r2SCAN+D4 gives NbSCl in R3m, #160 a closest approach in energy of the top valence band to the next lower band around the VBM of 2.53 eV, a hole effective mass in the lightest direction of 0.94 m_0, an effective hole mass mh* along the direction of largest mass of 1.14 m_0, an energy separation to the next band at the valence band maximum of 2.62 eV and a mean in-plane effective mass of holes mh* of 0.94 m_0.

r2SCAN+rVV10 predicts that 3R-CuAlO2 has a magnetic moment per atom of 0.0 μB/atom.

DFT-LDA gives RbIF2 in C2/m, #12 a mass per unit volume of 4.44 g/cm3.

r2SCAN+rVV10 predicts that ThPSe in P4/nmm has a width of the photon-energy interval showing hyperbolic behaviour of 1.07 eV, a CIELAB chroma of 9, a lightness in CIE L*a*b* colour space of 56, a color coordinate a* of 1, a b* of -9 and a lowest of the three principal plasma energies of 0.93 eV.

G0W0 from r2SCAN gives β-GaS in P63/mmc a smallest direct energy gap from single-shot GW with r²SCAN orbitals and eigenvalues of 3.13 eV and a minimum direct gap minus fundamental gap from G0W0 on top of r2SCAN of 0.38 eV. When it is measured, the smallest direct gap is 2.83 eV (single crystal, 298 K, peak position, possibly excitonic, reflection peak).

r2SCAN, for the best-conducting or the mean polarisation gives ThPoTe3 in P4/nmm, #129 a ħω_p of the lowest plasmon (most conductive polarisation or polarisation average) of 15.99 eV.

r2SCAN+rVV10 with independent particles and HSE06's gap gives wurtzite ZnO in P63mc an ion-clamped dielectric constant within the independent-particle approximation (IPA) of 3.79, a difference in optical absorption threshold between polarizations of 0.10 eV, a photovoltaic efficiency limit for an absorber thickness of 500 nm of 11.1 % and an α at λ = 589 nm of 0.00 per μm. Experimentally, it has an electronic permittivity of 3.72 (wurtzite, low temperature).

r²SCAN predicts that Y2SnSbTe2 in P-4m2 has an atomic volume of 28 Å3/atom.